crystal	symmetry	system	method	r2SCAN electronic specific heat coefficient γ, including any spin-orbit correction [mJ/(mol K²)]
cubic perovskite BaNbO$_{3}$	No. 221	spin-orbit: if heavy	r2SCAN with the coupling to phonons	3.53